First-principles data

Compound	Symmetry	Case	Method	Remark	Result	measured
MgCo3O4	P2/m	-2.4% [010] uniaxial strain	DFT (PBEsol)	-	a-axis length 3.060 Å; b-axis lattice constant 2.794 Å; c 8.312 Å; ρ_calc 6.221 g/cm3; avg. NN distance r_NN 2.052 Å; d_min(Mg–first shell) 2.072 Å	-
B2 CoAl	Pm-3m	-	DFT-LDA	doubtful	incompressibility 208 GPa	bulk modulus 162 GPa (CsCl type)
CoAl2	I4/mmm	-	PET-OMat-S (machine-learned potential)	-	elastic stiffness constant C11 139.1 GPa; elastic stiffness constant C12 151.1 GPa; elastic stiffness constant C13 113.2 GPa; elastic stiffness constant C33 172.0 GPa; elastic stiffness constant C44 125.0 GPa	-
TaSbO5	Cmmm	-	DFT (PBEsol)	-	θ_D from elastic constants 427.0 K	-
CoNiSi2	Pmm2	+3% shear deformation between [001] and [010]	DFT (r2SCAN)	-	density of states within about 0.2 eV of the Fermi energy 0.246 states/eV per atom; mean Fermi velocity ⟨v_F⟩ 5.160 10⁵ m/s; spin polarisation in the vicinity of the Fermi level -30.27 %; largest single-site spin moment (m_max) 0.555 μB	-
Sn3GeTe3Se	R3m	-	DFT (r2SCAN)	-	V/N 31.5 Å^3/atom	-
Ge5Si3	Pmm2	-0.75% [100] uniaxial strain	DFT (r2SCAN)	-	energy relative to the unstrained structure 0.624 meV/atom; uniaxial normal stress (compression negative) -1.183 GPa	-
NbV2MoSe6	R3	-	RPBE	doubtful	density of states within about 0.2 eV of the Fermi energy 0.659 states/eV per atom; spin polarisation in the vicinity of the Fermi level 17.34 %; largest single-site spin moment (m_max) 1.394 μB	-
TiSiO4	R-3m	-	SevenNet-l3i5 (machine-learned potential)	-	G_VRH 25.44 GPa; polycrystalline Young's modulus (Hill) 70.69 GPa; elastic stiffness constant C11 146.2 GPa; elastic stiffness constant C12 92.54 GPa; elastic stiffness constant C13 81.93 GPa; elastic stiffness constant C33 153.2 GPa	-
Cr6FeNi	Pm-3	-	SevenNet-l3i5 (machine-learned potential)	-	formation enthalpy 0.00 eV/atom	-
ScIn3O6	R3	(0001) in-plane biaxial strain of -1.5%	DFT (PBEsol)	-	energy relative to the unstrained structure 5.866 meV/atom; mean in-plane normal stress in the tension-positive convention -4.822 GPa	-
BaPb2Ti3O9	Cmmm	-	DFT (r2SCAN)	-	formation enthalpy -2.86 eV/atom	-
InAl2Sb3	P3m1	-	DFT (r2SCAN)	doubtful: differences from other cells or methods may come from unequal k-meshes, smearings or other settings	formation enthalpy -0.23 eV/atom	-
CaCdSn2	P4/mmm	biaxially strained by +2.4% in the (001) plane, cell otherwise fixed	DFT-LDA	-	density of states within about 0.2 eV of the Fermi energy 0.428 states/eV per atom	-
CdZnO2	R3m	-	DFT-LDA	-	V/N 13.5 Å^3/atom	-
CdZn3Se2Te2	Pm	-	DFT (PBEsol)	-	formation enthalpy -0.49 eV/atom	-